{"formula": "Ba5Ag", "sg": "P4/mmm", "case": "(1 1 0) slab, 5.9 Å thick", "xc": "GGA-PBEsol", "density of states N(E) averaged over approximately EF ± 0.2 eV [states/eV per atom]": 1.437}
{"formula": "β-cristobalite SiO2", "sg": "I-42d", "case": "selenium substitutional on oxygen, 1/16 substitution", "xc": "HSE", "calculated widest band gap in the vicinity of the Fermi level [eV]": 5.497, "calculated energy gap between occupied and unoccupied states [eV]": 5.497, "measured": "undoped SiO2 (phase not stated): band gap 9.0 eV (indirect)"}
{"formula": "Ta2GaC MAX phase", "sg": "P63/mmc", "case": "As substituting for Ga, 1 in 8", "xc": "PET-OMat-S (machine-learned potential)", "substitution energy E_sub [eV]": 0.2}
{"formula": "ordered HfTa0.5Nb0.5O4", "sg": "Cmm2", "case": "neutral vacant hafnium site (site 2 of 2), 24-atom supercell, referenced to the pure elements", "xc": "DFT-LDA", "remark": "doubtful: it includes the strain energy of another functional's geometry", "formation energy E_f [eV]": 3.4}
{"formula": "Ag2Al", "sg": "Cm", "case": "(0 1 0) slab, 5.8 Å thick", "xc": "HISS", "E_vac − EF [eV]": 4.2}
{"formula": "LaAuAsH", "sg": "P3m1", "case": "(11-20) surface, 13.0 Å film", "xc": "PBEsol+D3(BJ)", "conduction band minimum below the vacuum level [eV]": 3.8}
{"formula": "CdZn5S4Te2", "sg": "P3m1", "case": "neutral antisite tellurium on the zinc sublattice (site 4 of 5), 36-atom supercell, referenced to the pure elements", "xc": "r2SCAN+SOC", "remark": "doubtful: it includes the strain energy of another functional's geometry", "formation energy E_f [eV]": 3.2}
{"formula": "Ti4ZnInN2", "sg": "P-6m2", "case": "neutral vacant indium site, 32-atom supercell, referenced to the pure elements", "xc": "GGA-PBEsol", "formation energy E_f [eV]": 2.3}